With PBEsol, we obtain for diffusion of the interstitial B along the (101)[010] symmetric tilt grain boundary in θ-CuAl2 (remark: not checked against measurements; a lower structure of the clean boundary exists) a migration barrier along [010] of 1.15 eV, a migration barrier along [-101] of 1.15 eV, a migration barrier along the easiest direction, referenced to bulk of 0.88 eV and a migration barrier in the easiest direction minus the bulk's, plus the segregation energy of 0.50 eV.
With HSE06 ΔSCF on r2SCAN+rVV10 geometries, we obtain for a C atom (in C9H17N2Zr; bonded to 3 H and N; one of 4 alike) of reacted ZrCp(NMe2)3 (split into C9H17FN2Zr (with F from the slab, on F) and C2H6N (on Si)) on Si(100)-(2×1), with one F on each dimer atom (coverage 0.85 per nm²) (remark: not checked against measurements; other products may be lower) a C 1s BE shift vs. C bonded to 3 H and N in ZrCp(NMe2)3(g) of 0.39 eV.
With r2SCAN with a full core hole, we obtain for an O atom (neighbours Zn at 2.09 Å (which has 4 O), In at 2.22 Å (5 O), In at 2.23 Å (5 O), In at 2.34 Å (7 O)) in a-In–Ga–Zn–O with cation ratio In:Ga:Zn = 2:1:2 (defect-free quenched configuration #5, spectral broadening 1 eV, measured ZnO peak used as the energy calibration standard) (remark: such values missed their lab check; a learned potential made the glass) a rising-edge energy at 0.25 Mb in the O K-edge absorption spectrum of 531.37 eV, an intensity-weighted mean energy of the O K-edge absorption (528–548 eV) of 538.00 eV, an O K-edge XANES peak energy (peak 1 of 3) of 532.8 eV, an O K-edge XAS peak position (peak 2 of 3) of 537.1 eV and an O K-edge photoabsorption peak location (no. 3 of 3) of 539.5 eV.
With r2SCAN+rVV10, we obtain for the Ruddlesden–Popper (RP) compound Ba₅Ti₄O₁₃ (stress-free, space group Fmm2, the ideal Ruddlesden-Popper cell's axes a ≤ b) (remark: not checked against measurements) a site-averaged Ti polar displacement δa of 0.108 Å, an average polar displacement of Ti along b of 0.108 Å and a polar displacement parallel to c averaged over titanium sites of 0.000 Å.
With binary-encounter-Bethe (BEB) theory on G0W0 levels//ωB97X-D3(BJ), we obtain for gaseous WSCl3 (name: trichlorosulfidotungsten) (remark: not checked against measurements) a total ionisation cross section σ_ion for 50 eV electrons of 18.3 Å², a total ionisation cross section σ_ion for 70 eV electrons of 18.9 Å², a total ionisation cross section σ_ion for 100 eV electrons of 17.9 Å², a total ionisation cross section σ_ion for 200 eV electrons of 13.8 Å², a total ionisation cross section σ_ion for 500 eV electrons of 7.87 Å² and a total ionisation cross section σ_ion for 1000 eV electrons of 4.72 Å².
With PBEsol, we obtain for polar orthorhombic (Pca21) Hf0.5Zr0.5O2 with Ga on 3.12% of the cation sites, Sc on 3.12% of the cation sites and compensating vacancies on 1.56% of the O sites (stress-free, one quasi-random Hf15Zr15GaScO63 cell, single domain, axis 1 the long one and 3 along the polarization as counted from fluorite) (remark: not checked against measurements) an elastic stiffness coefficient c44 (Voigt notation) of 74 GPa, an elastic stiffness coefficient c55 (Voigt notation) of 74 GPa and an elastic stiffness coefficient c66 (Voigt notation) of 112 GPa.
Calculations on the reaction Ni(acac)2* → Ni(acac)* + acac* on Al/Ni-terminated NiAl(110) precovered with 21.9 Ni per nm² (1.64 nm² cell, acac: acetylacetonate) with rev-vdW-DF2 (remark: this method missed its lab check on clean surfaces' barriers; the program warned about an electronic state; only an estimate, as no saddle converged) yield a forward barrier Ea,fwd, referenced to the adsorbed reactant of 0.89 eV.
With harmonic transition-state theory on RPBE//rev-vdW-DF2, we obtain for the reaction Ru(EtCp)2* + O* → Ru(EtCp)* + cyclo[C(CH2CH3)(O)CHCHCHCH]* on Ru(0001) precovered with 7.5 O per nm² (1.59 nm² of surface per periodic cell) (remark: the path may rise further; only an estimate, as no saddle converged; may be too fast, as any rise to the separated fragments isn't counted) a common logarithm of the rate constant of the forward reaction in s⁻¹ per site, at 200 °C and unit coverages of -7.0, a common logarithm of the rate constant of the forward reaction in s⁻¹ per site, at 300 °C and unit coverages of -3.5 and a common logarithm of the rate constant of the forward reaction in s⁻¹ per site, at 400 °C and unit coverages of -1.1.